First-principles data

compound & system & method & remark & log10 of the rate constant of the reaction from the adsorbed state in s⁻¹ (250 °C) \\
\hline
methylated a-SiO2 representing SiOCH, with surface densities of 2.8 nm⁻² for Si-CH3 and 1.4 nm⁻² for OH & reaction O-[C3H9Si]* + Ru(EtCp)2 → O-Ru(EtCp)* + [C3H9Si]EtCp (Ru(EtCp)2 = bis(ethylcyclopentadienyl)ruthenium) at a full inhibitor layer of hexamethyldisilazane (bound by SiMe3(NHSiMe3) + H* → SiC3H9* + SiC3H11N; 0.7 per nm²), surface cell area 1.45 nm², p = 10 Pa & transition-state theory on ωB97M-V//r2SCAN+rVV10 & not checked against measurements; from a constrained structure, not a true saddle; one patch of a glass that a learned potential made; the slab may have a lower form; with estimated vibrations & -29.1 \\